{"formula": "gas-phase oxygen transfer Ir(C2H4)Cp + N2O → IrO(C2H4)Cp + N2", "xc": "ωB97M-V//ωB97X-D3(BJ)", "remark": "this method missed its lab check on activation energies; spin-contaminated", "ΔH‡(298 K) relative to separated reactants on the singlet surface [kJ mol⁻¹]": 39.7}
{"formula": "wurtzite gallium(III) nitride", "case": "Ni at an interstitial site (Niᵢ), M_tot = 2 μ_B at q = +2, M_tot = 1 μ_B at q = +1", "xc": "DFT-HSE06", "offset ΔQ of the potential energy curve minima for charge states +2 and +1 [amu^½ Å]": 4.78, "largest atom displacement on changing charge state, +2/+1 [Å]": 0.49}
{"formula": "free pair of neutral mercury atoms", "case": "lowest state identified, atoms colliding head-on, vs. initial relative kinetic energy", "xc": "scalar-relativistic CCSD(T)", "remark": "not checked against measurements", "distance of closest approach r0 at E = 1 eV [Å]": 2.450, "distance of closest approach r0 at E = 3 eV [Å]": 2.185, "distance of closest approach r0 at E = 10 eV [Å]": 1.895, "distance of closest approach r0 at E = 30 eV [Å]": 1.630, "distance of closest approach r0 at E = 100 eV [Å]": 1.332, "distance of closest approach r0 at E = 300 eV [Å]": 1.066}
{"formula": "the reaction CH3CH2CH2CH* → CH3CH2CH2C* + H* on Ru/Si-terminated CsCl-type RuSi(110)", "xc": "harmonic transition-state theory on optB88-vdW//rev-vdW-DF2", "remark": "the same calculation in rev-vdW-DF2 missed its lab check on barriers", "log₁₀ of the forward rate constant kf (s⁻¹) at 200 °C": 11.7, "log₁₀ of the forward rate constant kf (s⁻¹) at 300 °C": 12.0, "log₁₀ of the forward rate constant kf (s⁻¹) at 400 °C": 12.2, "log10 of the site-normalized backward rate constant in s⁻¹ at unit coverages, 300 °C": 9.7}
{"formula": "*AlBr₂ → *AlBr + *Br over Mo(111)", "xc": "rev-vdW-DF2", "aluminum-bromine distance in the activated complex (bond being broken) [Å]": 3.61, "TS imaginary mode frequency with a frozen slab (absolute value) [cm^-1]": 22, "transition-state net Bader charge of the adsorbate [e]": -0.33, "ZPVE correction to the forward barrier height [eV]": 0.00}
{"formula": "N₂H₄ + F → NH₂NH + HF reaction with all species adsorbed on W(110)", "xc": "harmonic transition-state theory on RPBE//rev-vdW-DF2", "log10 of the site-normalized backward rate constant in s⁻¹ at unit coverages, 300 °C": 8.7}
{"formula": "the gas-phase reaction TaF4Br → TaF3Br + F", "xc": "a collision-limit estimate on r²SCAN-D4//PBE0-D3(BJ)", "remark": "not checked against measurements", "log10 k∞ (s⁻¹), upper bound, 200 °C": -45.6, "log10 k∞ (s⁻¹), upper bound, 300 °C": -34.5, "log10 k∞ (s⁻¹), upper bound, 400 °C": -26.7}
{"formula": "diamond cubic elemental silicon", "case": "Al at a substitutional site neighboring Zn at a substitutional site (Al_Si–Zn_Si), charge 0, spin 1/2, about Cs symmetry, nucleus: Si with 3 Si at 2.32 to 2.37 Å and 1 Zn at 2.39 Å, with the most spin, mean of 2 alike", "xc": "PBEsol on HSE06 geometries", "remark": "the cell is far too small for this state", "spin density integrated over the atom's Voronoi cell [electrons]": 0.076}
{"formula": "C2 adsorbate on the Al/Ir-terminated IrAl(110) facet", "xc": "rev-vdW-DF2", "remark": "this method missed its lab check", "formation energy with CH₄(g) and H₂(g) as reference states [eV]": 3.51}
{"formula": "Li adatom on free-standing monolayer 2H-MoS₂", "xc": "r²SCAN+rVV10 + SOC", "remark": "depends on the cell's size; a carrier spreads over the cell; such values missed their lab check", "(0/+) charge transition level above the VBM [eV]": 1.33, "(0/+) charge transition level below the CBM [eV]": 0.40, "vacuum-aligned ε(+1/0) [eV]": -4.80}
{"formula": "clean m-HfO₂(001)", "case": "S atom (bonded to H and C, and to Hf of the surface; donating an H bond to O) of intact adsorbed EtSH, adsorbate coverage of 0.95 per nm²", "xc": "r²SCAN on r²SCAN+rVV10 geometries", "remark": "the surface is metastable, as it has a lower form; at best metastable, as a reacted form is lower", "ground-state partial charge on S from Bader analysis [e]": -0.18, "Bader charge of S with the core hole (hole charge included) [e]": -0.16, "adsorbate Bader electron gain in the core-hole state (overstates charge transfer)": 0.25}
{"formula": "protolytic elimination of HF from TaF₅ + H₂O₂ to form Ta(OOH)F₄ in the gas phase", "xc": "ωB97M-V//ωB97X-D3(BJ)", "remark": "this method missed its lab check on activation energies; the saddle lies below the separated products", "ΔH‡(298 K) relative to separated reactants on the singlet surface [kJ mol⁻¹]": 11.7}